Computed values

Within HSE06, the (1 1 0) surface plane of AgAuSc [P4/mmm, no. 123] (film 7.4 angstroms in thickness) is found to have an electronic DOS in a window of about ±0.2 eV centered on the Fermi energy of 0.540 states/eV per atom.
Ta$_2$ZrSiC$_4$ [P3m1, no. 156] was studied in PET-OMat-S (machine-learned potential), where its mean atomic volume equals 14 Å³ per atom.
A (001)-oriented film of TiRbSe$_2$ (roughly 8 angstroms thick, using the ordered phase's crystallographic axes) was studied in r2SCAN, where its largest atomic spin magnetic moment equals 0.906 Bohr magnetons.
A neutral Si vacancy (V$_{Si}$) (next to 3 C) in ordered Si$_{2.5}$Sn$_{1.5}$C [Cm, no. 8] (30-atom cell, chemical potentials of the pure elements) was studied in PBEsol, where its E$_{form}$ equals 4.0 eV.
The (1 0 0) surface plane of AlIn$_8$ [I4/mmm, no. 139] (film 20.3 angstroms in thickness) was studied in LDA, where its E$_{vac}$ − E$_F$ equals 4.0 eV.
Within PBEsol, Nd$_2$CN$_2$O$_2$ [P$\bar{3}$m1, no. 164] is found to have an E$_f$ of -2.1 eV per atom.
Cd substituting for Al (site 3 of 3) in FeCo6Al5 [C2/m] (1 in 15) was studied in HSE06 (remark: doubtful: it includes the strain energy of another functional's geometry), where its substitution energy E$_{sub}$ equals 2.5 eV.
Rh$_2$Yb [Fd$\bar{3}$m, no. 227] was studied in PBEsol (remark: doubtful), where its electronic DOS in a window of about ±0.4 eV centered on the Fermi energy equals 4.511 states/eV per atom.
The (1 0 0) surface plane of Sn$_3$In [I4/mmm, no. 139] (film 7.0 angstroms in thickness) was studied in r2SCAN, where its E$_{vac}$ − E$_F$ equals 3.9 eV.
A neutral Br vacancy (V$_{Br}$) (site 3 of 4) in TcBr$_3$ [Pmmn, no. 59] (supercell of 32 atoms, under bromine-rich conditions) was studied in r2SCAN+rVV10, where its E$_{form}$ equals 2.7 eV.
Neutral P on the In site (P$_{In}$) in ordered In$_{0.25}$Ga$_{0.75}$P$_{0.5}$Sb$_{0.5}$ [P$\bar{4}$m2, no. 115] (32-atom cell, chemical potentials of the pure elements) was studied in WC (remark: doubtful: it includes the strain energy of another functional's geometry), where its E$_{form}$ equals 2.1 eV.
The (1 1 0) surface plane of NbK$_3$O$_2$S$_2$ [Fmm2, no. 42] (film 10.3 angstroms in thickness) was studied in PBEsol, where its computed energy gap equals 2.6 eV.